amorphous InGaZnO4 (cooled at 3 K/ps), In atom (bonded to 6 O at 2.08 to 2.41 Å), defect-free, quenched sample 7 | LAK on r2SCAN geometries (remark: such values missed their lab check, which had only other elements; a learned potential made the glass) | C_Q(¹¹⁵In): -86 MHz
amorphous SiO2 with 4.1 OH per nm², reaction O-H* + HfCp2Cl2 → O-Hf(C5H5)Cl2* + CpH (HfCp2Cl2 = dichlorobis(cyclopentadienyl)hafnium) at a full inhibitor layer of (dimethylamino)trimethylsilane (bound by SiMe3(NMe2) + H* → SiC3H9* + C2H7N; 2.8 per nm²), less one molecule per cell,, 1.45 nm² cell | r2SCAN+rVV10 (remark: one patch of a glass that a learned potential made; the slab has a lower form) | partial charge of the reacting O atom at the transition state from Bader analysis: -1.49 e | partial charge of the reacting H atom at the transition state from Bader analysis: 0.43 e | partial charge of the reacting Hf atom at the transition state from Bader analysis: 2.38 e | partial charge of the reacting C atom at the transition state from Bader analysis: -0.20 e